Computed values

Task: estimate the r2SCAN meta-GGA result for CaLa2Mg [P4/mmm].
Answer: interband ε_2 at 0.5 eV 56, interband ε_2 at 0.75 eV 42, interband ε_2 at 1 eV 33, interband ε_2 at 1.25 eV 31, interband ε_2 at 1.5 eV 28 and interband ε_2 at 2 eV 14

Task: estimate the r2SCAN meta-GGA result for Ag7Sb [Fm-3m].
Answer: interband ε_2 at 0.5 eV 103, interband ε_2 at 0.75 eV 84, interband ε_2 at 1 eV 66, interband ε_2 at 1.25 eV 37, interband ε_2 at 1.5 eV 16 and interband ε_2 at 2 eV 9.3

Q: What does r2SCAN meta-GGA give for PdPt15Cu4 [P4/mmm]?
A: The interband ε_2 at 3 eV is 10 and the interband ε_2 at 5 eV is 4.4.

Q: What does r2SCAN+rVV10 give for Y6Sb3As2Te [C2/m]?
A: The interband ε_2 at 0.5 eV is 1.0, the interband ε_2 at 0.75 eV is 0.38, the interband ε_2 at 1 eV is 0.87, the interband ε_2 at 1.25 eV is 4.9, the interband ε_2 at 1.5 eV is 7.6 and the interband ε_2 at 2 eV is 10.